CuAu3Ga2 (space group #59) | r²SCAN | DOS at EF: 0.32 per eV per atom
Ho8CoIn3 (space group #186) | r²SCAN | DOS at EF: 0.076 per eV per atom
Ta3WMo8 (space group #1) | r²SCAN | DOS at EF: 0.43 per eV per atom
Ni8SiP2 (space group #71) | r²SCAN | DOS at EF: 0.55 per eV per atom
GaZr4S8 (space group R-3m) | r²SCAN+rVV10 | DOS at EF: 0.30 per eV per atom
Sc4NiCu2Ga (space group #166) | r²SCAN | DOS at EF: 0.71 per eV per atom
MgNi15Sn4 (space group #123) | r²SCAN | DOS at EF: 0.59 per eV per atom
YRh4Al8 (space group #139) | r²SCAN | DOS at EF: 0.42 per eV per atom
Y6C2NSe3 (space group #12) | r²SCAN | DOS at EF: 0.19 per eV per atom
Ta2FeCo3 (space group R-3m) | r²SCAN | DOS at EF: 0.92 per eV per atom
LaPtGa (space group P63/mmc) | r²SCAN | DOS at EF: 0.70 per eV per atom
Cu3Al (space group #123) | r²SCAN | DOS at EF: 0.27 per eV per atom
CdNp2F11 (space group #72) | r²SCAN+U | DOS at EF: 0.36 per eV per atom
Y3Pt5 (space group Cmmm) | r²SCAN | DOS at EF: 0.31 per eV per atom
Fe3Co4 (space group #166) | r²SCAN | DOS at EF: 0.65 per eV per atom
Ni10SnP3 (space group #164) | r²SCAN | DOS at EF: 0.32 per eV per atom
Sc2AgZn16 (space group #160) | r²SCAN | DOS at EF: 0.29 per eV per atom
MgNi9In2 (space group #166) | r²SCAN | DOS at EF: 0.74 per eV per atom
ScMg (space group #129) | r²SCAN | DOS at EF: 0.59 per eV per atom
ordered CaGa0.25Al0.75 (space group #25) | r²SCAN | DOS at EF: 0.44 per eV per atom
MgZrAu6 (space group C2/m) | r²SCAN | DOS at EF: 0.32 per eV per atom
Hf2ZrN2 (space group #166) | r²SCAN | DOS at EF: 0.27 per eV per atom
TmAgGe (space group #189) | r²SCAN | DOS at EF: 0.099 per eV per atom
Ta5Tc4Os (space group #123) | r²SCAN | DOS at EF: 0.28 per eV per atom